DFT results

GdLuNi4Al10 in C2/m; DFT-r2SCAN; magnetic moment per atom: 0.44 μB per atom
(001)-oriented monoclinic nickel tungstate surface in P2$_1$/c, no. 14, 7.5 Å thick layer; DFT-PBEsol; magnetic moment per atom: 0.33 μB per atom
(010)-oriented orthorhombic Ti$_2$CrCN$_2$ surface in Immm, no. 71, 8.3 Å thick layer; HISS; magnetic moment per atom: 0.52 μB per atom
LiCrGe2O6 in C2/c; DFT-r2SCAN; magnetic moment per atom: 0.30 μB per atom
orthorhombic Mn$_6$Co$_5$Ni in Immm, no. 71; DFT-r2SCAN; magnetic moment per atom: 2.10 μB per atom
CoNi4 in C2/m; vdW-DF2; magnetic moment per atom: 0.82 μB per atom
SrRuOsO6 in P312, (11-20) surface, 5.3 Å film; DFT-HSE06; magnetic moment per atom: 0.00 μB per atom
(010)-oriented monoclinic iron(II) niobate surface in C2/m, no. 12, 3.7 Å thick layer; DFT-HSE06; magnetic moment per atom: 0.44 μB per atom